Calculated properties

Within DFT-r2SCAN, wurtzite AlN with Sc on 25% of the cation sites ((0001) film at -1% biaxial strain, one quasi-random Al36Sc12N48 cell) (remark: not checked against measurements) is found to have a low-frequency dielectric constant for E ⊥ c, clamped cell of 8.95 and a static relative permittivity εr along c at constant strain of 11.44.